First-principles data

compound; symmetry; system; theory; largest shift of a host atom [Å]
WCr₄Al; F4̄3m, cubic; neutral helium interstitial defect (Heᵢ), simulation box of 24 atoms; r2SCAN; 0.316